* Ni₃IrTi₄ (R3̄m), +1.6% biaxial strain in the (0001) plane: HSE03 density of states within about 0.2 eV of the Fermi energy 0.948 states/eV per atom, E(ε) − E(0) 4.620 meV/atom, mean in-plane stress σ_∥ (positive = tensile) 3.396 GPa
* CuV (P4/mmm), on the lattice of VRh: SCAN density of states within about 0.2 eV of the Fermi energy 1.266 states/eV per atom, average electron speed at the Fermi level 3.037 10⁵ m/s